Crystal	Symmetry	System	Theory	Remark	Result
MgZnCdHgTe4	I-4	-	SCAN+rVV10	-	reciprocal of the direction-averaged inverse hole effective mass 0.197 m0; alloy formation enthalpy from the I4̄ parent compounds MgCd₂HgTe₄ and MgZn₂HgTe₄ 1.978 meV per atom
Mg₂Hg₄S₂Te₃Se	P1, No. 1	-	DFT-r2SCAN	-	calculated band gap 0.4 eV
MnPbTeO6	P312	-	WC	not the ground state	net magnetic moment μ 0.3 μ_B/atom
Zr₄InSiC₂(112̄0) slab	P6̄m2, No. 187	6.6 Å film	r2SCAN+D3(BJ)	-	calculated band gap 0.0 eV
Nb₄AuSiC₂	P6̄m2, No. 187	neutral v_{C}, 32-atom cell	DFT-HSE06	-	electronic DOS in a window of about ±0.4 eV centered on the Fermi energy 0.399 states/eV per atom
LaTaGe	P4/nmm, No. 129	Ga_{Ge}, 1 in 8	DFT-HSE06	-	electronic DOS in a window of about ±0.4 eV centered on the Fermi energy 0.589 states/eV per atom
RbK₂PtO₄	I4̄m2, No. 119	-	MACE-MPA-0 (machine-learned potential)	-	lowest Γ-point phonon frequency excluding acoustic modes (imaginary reported as negative) 62.67 cm⁻¹
BaPt₂InSn(010) slab	P2₁/m, No. 11	4.7 Å film	WC	-	electronic DOS in a window of about ±0.2 eV centered on the Fermi energy 0.492 states/eV per atom
Pb₂HgS₃	C2/m, No. 12	-	DFT-HSE06	-	CBM effective mass 0.21 m0
Hf₂Zr₂NbN₅	I4mm, No. 107	C_{N} (next to 4 Hf and 2 Zr), 1 in 25	BEEF-vdW	doubtful: it includes the strain energy of another functional's geometry	substitution energy 1.1 eV
Bi₂AsTe	R3̄m, No. 166	-	PET-OMat-S (machine-learned potential)	without LO-TO splitting	highest optical phonon frequency at Γ 131 cm⁻¹
GaAl₄P₄As(100) slab	Imm2, No. 44	7.8 Å film	DFT-r2SCAN	-	VBM depth below vacuum 5.9 eV
RuFeSi	Cmcm, No. 63	Co_{Fe}, 8.33% Co	PBEsol+DMFT	-	highest long-lived on-site d-electron moment in the paramagnetic (PM) phase 1.263 μB; largest instantaneous d-shell moment m_inst 2.044 μB
MnPt2Ni9	P-3m1	(0001) surface, 18.6 Å film	DFT-r2SCAN	-	work function Φ 4.9 eV
Ta6W5Al	Immm	(001) surface, 20.5 Å film	DFT (LDA)	-	work function Φ 4.8 eV
WMo₂SSe₅	Cm, No. 8	2D slab, 2 layers	DFT (LDA)	doubtful	VBM depth below vacuum 5.7 eV